Compound	Space group	Case	Functional	Result
RbFe2Bi2	I4/mmm, tetragonal	(101) surface plane, 7.0 Å thick	DFT-PBEsol	WF 3.12 eV
Ni2GeSi	Pmm2	(110) surface, 4.6 Å film	DFT (r2SCAN)	DOS within ~0.2 eV of E_F 0.376 states/eV per atom